Simulation summary

CaIr₂Al₂ [P4/mbm, No. 127] by r2SCAN -> ε_2^inter(3 eV) 9.3, ε_2^inter(5 eV) 6.2
Sc3Pd4 [R-3] by r2SCAN -> ε_2^inter(3 eV) 11, ε_2^inter(5 eV) 11
Sc₄GeAs₃ [Pm3̄m, No. 221] by r2SCAN -> ε_2^inter(3 eV) 12, ε_2^inter(5 eV) 6.8
YGa6Al5 [Cmmm] by r2SCAN -> ε_2^inter(0.5 eV) 218, ε_2^inter(0.75 eV) 120, ε_2^inter(1 eV) 87, ε_2^inter(1.25 eV) 74, ε_2^inter(1.5 eV) 54, ε_2^inter(2 eV) 34
SrAl₄ [I4/mmm, No. 139] by r2SCAN -> ε_2^inter(3 eV) 23, ε_2^inter(5 eV) 3.7
SrFeB [P4/nmm, No. 129] by r2SCAN+rVV10 -> ε_2^inter(3 eV) 6.6, ε_2^inter(5 eV) 4.2
Li₂Sr₃In [P3̄m1, No. 164] by r2SCAN -> ε_2^inter(0.5 eV) 74, ε_2^inter(0.75 eV) 35, ε_2^inter(1 eV) 16, ε_2^inter(1.25 eV) 11, ε_2^inter(1.5 eV) 8.6, ε_2^inter(2 eV) 8.4
Zr₂Fe₃Si [P6₃/mmc, No. 194] by r2SCAN -> ε_2^inter(0.5 eV) 50, ε_2^inter(0.75 eV) 45, ε_2^inter(1 eV) 42, ε_2^inter(1.25 eV) 39, ε_2^inter(1.5 eV) 37, ε_2^inter(2 eV) 27